DFT results

OH/H-terminated GaAs(110), with one OH per surface Ga and one H per surface As, reaction O-H* + HfCl4 → O-HfCl3* + HCl (first ligand exchange), surface supercell of 1.35 nm²; r²SCAN+rVV10 (remark: not checked against measurements); E_ads of the unreacted molecule (negative = bound) -1.73 eV; E_rxn (separated products vs. separated reactants) -0.95 eV; energy of reaction from isolated reactants to adsorbed products, before any product desorbs -1.16 eV; desorption energy of the gas-phase product 0.22 eV
β-Si₃N₄(0001) bearing 6.0 NH₂ groups and 6.0 NH groups per nm², reaction N-Hf(C5H5)(NMe2)2* + NH3 → N-Hf(C5H5)(NH2)(NMe2)* + HNMe2 (co-reactant's ligand exchange; following N-H* + HfCp(NMe2)3 → N-Hf(C5H5)(NMe2)2* + HNMe2; the grafted Hf is bonded to one NH of the surface), surface supercell of 1.50 nm²; RPBE//r²SCAN+rVV10 (remark: not checked against measurements); E_ads of the unreacted molecule (negative = bound) 0.04 eV; E_rxn (separated products vs. separated reactants) -0.28 eV; reaction energy ΔE, separated reactants → separated products, at the most favorable site found -0.56 eV; energy of reaction from isolated reactants to adsorbed products, before any product desorbs 0.71 eV; desorption energy of the gas-phase product -0.99 eV
otherwise H-covered Si(001)-2×1 with rebonded SB steps, reaction GeCl4(g) → GeCl3* + Cl* (dissociative adsorption) at two neighbouring rebonded atoms at a step's foot (bare Si and bare Si), 4.73 nm² cell; RPBE//r²SCAN+rVV10 (remark: not checked against measurements); E_ads of the unreacted molecule (negative = bound) 0.24 eV; reaction energy relative to the separated reactants -2.50 eV
otherwise clean GaN(101̄0) surface, reaction Al(CH3)3(g) + NH2* → NH(Al(CH3)2)* + CH4(g) (exchange with a surface group; the two bonds swap partners) at a surface Ga atom, H on an adjacent N, 1.32 nm² surface cell; ωB97M-V//r²SCAN+rVV10 (remark: not checked against measurements); E_ads of the unreacted molecule (negative = bound) -2.30 eV; E_rxn (separated products vs. separated reactants) -1.89 eV; energy of reaction from isolated reactants to adsorbed products, before any product desorbs -1.99 eV; desorption energy of the gas-phase product 0.10 eV
clean Al₀.₅Ga₀.₅As(110) surface, reaction PH3(g) → PH2* + H* (dissociative adsorption; PH2 goes to the Ga atom and H to the As atom) at two bonded surface atoms (bare Ga and bare As), surface supercell of 1.36 nm²; HSE06-D3(BJ)//r²SCAN+rVV10 (remark: not checked against measurements; one random arrangement of the alloy); E_ads of the unreacted molecule (negative = bound) -0.96 eV; reaction energy relative to the separated reactants -0.68 eV
Ge(100)-(2×1), with one H on each dimer atom, etch step (*Ge)2(*GeH)GeH + HF(g) → (*Ge)(*GeH)GeHF + *GeH (HF breaking the Ge-Ge back bond), 1.28 nm² cell; r²SCAN+rVV10 (remark: not checked against measurements); adsorption energy ΔE_ads of the unreacted species (more negative = more strongly bound) -0.24 eV; reaction energy from separated reactants to product 0.36 eV
low-cristobalite SiO₂(101) with 4.9 single silanol groups per square nanometre, reaction O-SiMe2(NMe2)* + H2O → O-SiMe2(OH)* + HNMe2 (co-reactant's ligand exchange; following O-H* + SiMe2(NMe2)2 → O-SiMe2(NMe2)* + HNMe2; the grafted Si is bonded to one O of the surface), surface supercell of 1.63 nm²; ωB97M-V//r²SCAN+rVV10 with a CCSD(T) cluster correction (remark: not checked against measurements); E_ads of the unreacted molecule (negative = bound) -0.69 eV; E_rxn (separated products vs. separated reactants) -0.13 eV; energy of reaction from isolated reactants to adsorbed products, before any product desorbs -0.40 eV; desorption energy of the gas-phase product 0.27 eV
clean Ge₀.₈₇₅Sn₀.₁₂₅(001)-(2×1) surface of a layer commensurate with the germanium lattice (−1.9% in-plane strain), reaction PH3(g) → PH2* + H* (dissociative adsorption) at the two atoms of one dimer (bare Ge and bare Ge), surface supercell of 2.56 nm²; rev-vdW-DF2//r²SCAN+rVV10 (remark: not checked against measurements; one random arrangement of the alloy); E_ads of the unreacted molecule (negative = bound) -0.80 eV; reaction energy relative to the separated reactants -1.15 eV
otherwise H-passivated 4H-SiC(0001̄) surface with bilayer-high steps, reaction N2(g) → N2* (addition to dangling bonds; one N atom bonds to each site) at two neighbouring atoms of a step's edge (bare Si and bare Si), surface supercell of 2.62 nm²; RPBE//r²SCAN+rVV10 (remark: not checked against measurements; a structure isn't fully relaxed; its electronic state is in doubt); E_ads of the unreacted molecule (negative = bound) 0.04 eV; reaction energy relative to the separated reactants -0.03 eV
hydrogen-covered Si(001)-(2×1) surface, apart from the reaction site, with one germanium atom directly underneath that site, reaction Si2H6(g) → SiH3* + SiH3* (dissociative adsorption) at the two atoms of one dimer (bare Si and bare Si), surface supercell of 2.36 nm²; RPBE//r²SCAN+rVV10 (remark: not checked against measurements); E_ads of the unreacted molecule (negative = bound) 0.15 eV; reaction energy relative to the separated reactants -1.88 eV
H-covered Si(001)-2×1, with one P atom just under the site, reaction H(g) + H* → H2(g) (abstraction by a radical) at a surface Si atom, 2.36 nm² cell; rev-vdW-DF2//r²SCAN+rVV10 (remark: not checked against measurements); E_ads of the unreacted molecule (negative = bound) -0.08 eV; E_rxn (separated products vs. separated reactants) -2.44 eV; energy of reaction from isolated reactants to adsorbed products, before any product desorbs -2.48 eV; desorption energy of the gas-phase product 0.05 eV
Ru(0001), with a quarter layer of O in hcp hollows (2×2), reaction SiMe3(NMe2) → SiMe3* + NMe2* (dissociative adsorption), 1.01 nm² cell; r²SCAN+rVV10 (remark: not checked against measurements); E_ads of the unreacted molecule (negative = bound) -1.21 eV; reaction energy relative to the separated reactants -1.85 eV; reaction energy relative to the separated reactants, product at the best site found -2.12 eV